hydroxylated m-ZrO2(-111) slab carrying 4.5 bridging OH per nm², reaction O-H* + MoO2Cl2 → O-MoO2Cl* + HCl at a full inhibitor layer of trimethoxy(propyl)silane (bound by Si(nPr)(OMe)3 + H* → SiC5H13O2* + CH4O; 2.3 per nm²), surface cell area 1.33 nm², p = 10 Pa
functional: transition-state theory on HSE06-D3(BJ)//r²SCAN+rVV10
remark: not checked against measurements; no saddle was found; the products lie above the transition state; with estimated vibrations
lg of the reactive collision probability at the surface at 400 °C: -8.0

gas-phase abstraction reaction of PtCl2(CO)2 with SiCl3 to give PtCl(CO)2 and SiCl4
functional: transition-state theory with Eckart tunneling on ωB97M-V//ωB97X-D3(BJ)
remark: not checked against measurements; overstated, as the saddle lies below the reactants; strong spin-orbit coupling is left out
common logarithm of the limiting high-pressure reaction probability per collision at 100 °C: 0.0
common logarithm of the limiting high-pressure reaction probability per collision at 200 °C: -0.1
common logarithm of the limiting high-pressure reaction probability per collision at 300 °C: -0.7
common logarithm of the limiting high-pressure reaction probability per collision at 400 °C: -1.4

clean TiN(100) surface, reaction Ru(EtCp)2 → C14H17Ru* + H* (by C-H scission, on the surface's metal atoms; Ru(EtCp)2 = bis(ethylcyclopentadienyl)ruthenium) at a full inhibitor layer of hexanethiol (bound by HexSH → C6H13S* + ½ H2; 5.6 per nm²), surface cell area 1.78 nm², p = 10 Pa
functional: transition-state theory on optB88-vdW//r²SCAN+rVV10
remark: not checked against measurements; from a constrained structure, not a true saddle; with estimated vibrations
lg of the reactive collision probability at the surface at 250 °C: -66.2

the gas-phase reaction Al(CH3CH(CH3)O)(CH3)2 + Si(OH)3(Si(OH)3) → Al(Si(OH)3)(CH3)2 + Si(OH)3(OCH(CH3)2), second reactant: a molecular model of an oxygen vacancy, which is an Si-Si bond; surface modeled: silica
functional: transition-state theory with Eckart tunneling on ωB97M-V//ωB97X-D3(BJ)
remark: not checked against measurements; the pair has a much lower bound form, so the molecule may stay on the site instead; another of the model's groups binds in the highest saddle, which may lie too low; overstated, as the saddle lies below the reactants
common logarithm of the limiting high-pressure reaction probability per collision at 100 °C: -4.1
common logarithm of the limiting high-pressure reaction probability per collision at 200 °C: -5.0
common logarithm of the limiting high-pressure reaction probability per collision at 300 °C: -5.6
common logarithm of the limiting high-pressure reaction probability per collision at 400 °C: -6.0